Computed values

## Ti2Ru4Ni2AlSi3 (I4mm)
r2SCAN meta-GGA results
density: 7.879 g/cm^3
mean NN distance: 2.535 Å
a: 4.255 Å
lattice parameter c: 16.96 Å
mean Al–neighbor distance (14 nearest neighbors): 2.751 Å
mean Si–neighbor distance (14 nearest neighbors): 2.712 Å

## monoclinic YIn₅O₉ (Cm)
r2SCAN meta-GGA results
density: 7.101 g/cm^3
mean NN distance: 2.144 Å
a: 13.69 Å
b lattice parameter: 3.351 Å
lattice parameter c: 8.407 Å
β (conventional cell): 101.9 degrees

## monoclinic ordered YAgSe₀.₇₅S₀.₂₅Te (Cm)
r2SCAN meta-GGA results
density: 6.037 g/cm^3
mean NN distance: 2.793 Å
a: 23.85 Å
b lattice parameter: 4.578 Å
lattice parameter c: 7.941 Å
β (conventional cell): 96.35 degrees

## La4Ti2N4Te3S (Amm2)
HSE06 hybrid DFT results
density: 6.410 g/cm^3
mean NN distance: 2.475 Å
a: 5.837 Å
b lattice parameter: 5.834 Å
lattice parameter c: 17.07 Å
avg. NN distance (S): 2.419 Å